Computed values

BaSr2HfSn2O9 (space group P3m1) by DD-RSH-CAM → calculated smallest direct gap 6.372 eV